Al2AsSb [P-4m2] by r2SCAN -> polycrystalline shear wave velocity 3.078 km/s, θ_D from the mean sound velocity 343.3 K
Ta4As3P [C2] by PBEsol -> polycrystalline shear wave velocity 3.012 km/s, θ_D from the mean sound velocity 390.4 K
fcc ScH₂ by PBEsol (remark: doubtful) -> polycrystalline shear wave velocity 4.859 km/s, θ_D from the mean sound velocity 775.4 K
InAl₂N₃ [P3m1], -3% biaxial strain in the (0001) plane by PBEsol -> polycrystalline shear wave velocity 4.094 km/s, θ_D from the mean sound velocity 604.7 K
BaSrNBr [P2/m] by PBEsol -> polycrystalline shear wave velocity 2.148 km/s, θ_D from the mean sound velocity 239.8 K
ordered K₀.₂₅Li₀.₇₅I [Pm-3m] by PBEsol -> polycrystalline shear wave velocity 1.645 km/s, θ_D from the mean sound velocity 172.8 K
Sr₄H₄Br₃Cl [I4mm] by PET-OMAD-S (machine-learned potential) -> polycrystalline shear wave velocity 2.240 km/s, θ_D from the mean sound velocity 271.4 K
Tl₂Bi₂Te₃Se [Cm] by PBEsol -> polycrystalline shear wave velocity 1.587 km/s, θ_D from the mean sound velocity 164.7 K
NbMo [Pm-3m] by LDA -> polycrystalline shear wave velocity 3.062 km/s, θ_D from the mean sound velocity 406.1 K [lab value: Nb0.5Mo0.5 (alloy, bcc, Im-3m): Debye temperature 380 K (calorimetric)]
ordered YSb₀.₇₅P₀.₂₅ [Pm-3m] by PBEsol -> polycrystalline shear wave velocity 2.691 km/s, θ_D from the mean sound velocity 296.2 K
ordered Zn₀.₅Hg₀.₅S [P-4m2] by PBEsol -> polycrystalline shear wave velocity 1.942 km/s, θ_D from the mean sound velocity 231.4 K
beta-cristobalite SiO₂ [I-42d], +3% biaxial strain in the (001) plane by PBEsol -> polycrystalline shear wave velocity 3.647 km/s, θ_D from the mean sound velocity 469.7 K [lab value: unstrained SiO2 (amorphous, vitreous silica): transverse speed of sound 3750 m/s (ultrasonics); unstrained SiO2 (quartz, P3121): Debye temperature 560 K (single crystal, low-temperature limit)]
Ga₂AlP₂Sb [I-4m2] by PBEsol -> polycrystalline shear wave velocity 3.105 km/s, θ_D from the mean sound velocity 362.4 K
Sc₃TiRu₄ [Im-3m] by PBEsol -> polycrystalline shear wave velocity 3.101 km/s, θ_D from the mean sound velocity 415.2 K
K3LiBr4 [Pm-3m] by PBE -> polycrystalline shear wave velocity 1.762 km/s, θ_D from the mean sound velocity 179.1 K
La4Sb3P [Pm-3m] by PBEsol -> polycrystalline shear wave velocity 2.336 km/s, θ_D from the mean sound velocity 243.9 K